Computed values

CoGeO3 (space group Cmcm) by vdW-DF-cx (remark: not the ground state) => net magnetization 0.60 μB per atom
SSe7TiV3 (space group Pm), lattice fixed to that of TiMo3SSe7 by HSE06+D3(BJ) => net magnetization 0.25 μB per atom
Mn2AlZn (space group P4/mmm) by LDA => net magnetization 1.15 μB per atom
CrHfN3Nb (space group C2/m) by HSE12s (remark: not the ground state) => net magnetization 0.46 μB per atom
TlAgMnSnI6 (space group R3) by DSH => net magnetization 0.50 μB per atom
Cu9Ir2Ni3Pt (space group Cm) by HSE06 => net magnetization 0.25 μB per atom
FeIr2Zn (space group P4/mmm), ε_biax = +3% in the (001) plane, all other strains zero by r2SCAN+SOC => net magnetization 0.00 μB per atom
Co2PtPd (space group P4/mmm), spins alternating (100) planes by PBEsol => net magnetization 0.00 μB per atom
Mg5Ni3O8 (space group R-3m), ferromagnetic alignment by r2SCAN => net magnetization 0.38 μB per atom
Br2CuFeI2 (space group P1), ε_biax = -2% in the (010) plane by SCAN0 => net magnetization 0.00 μB per atom
AsBrFe2 (space group R3m) by PBEsol (remark: not the ground state) => net magnetization 1.04 μB per atom
MoReS6Ti (space group P3m1), lattice fixed to that of TiMoReSe6 by r2SCAN+rVV10 (remark: doubtful) => net magnetization 0.05 μB per atom